* O at the coherent interface of Rh(111) with Ru(0001), most stable site, one solute atom per 0.75 nm², matched at 1:1 surface cells, rotated by 0°, Ru strained by -0.6% and -0.6%: r2SCAN meta-GGA (remark: an idealized interface, with no sites tried inside the Ru) shortest O-Rh distance from the solute 1.91 Å, Bader charge of the O solute -0.88 e, Voronoi volume of the O solute 10.3 Å³
* interfacial O in the Rh(111)/N-TiN(111) coincidence interface (N-terminated TiN), lowest-energy site, one solute atom per 1.00 nm², 16:13 surface unit cell match, twist angle 13.9°, TiN strain -0.4% and -0.4%: r2SCAN meta-GGA (remark: an idealized interface, with no sites tried inside the TiN) shortest O-Rh distance from the solute 1.97 Å, Bader charge of the O solute -0.81 e, Voronoi volume of the O solute 12.6 Å³
* O at the coincidence boundary between Rh (111) and hexagonal wurtzite AlN (000-1) terminated by N, lowest-energy site, one solute atom per 0.75 nm², 4:3 surface unit cell match, twist angle 30°, AlN strain -0.1% and -0.1%: r2SCAN meta-GGA (remark: an idealized interface, with no sites tried inside the AlN) shortest O-Rh distance from the solute 1.96 Å, Bader charge of the O solute -0.81 e, Voronoi volume of the O solute 12.6 Å³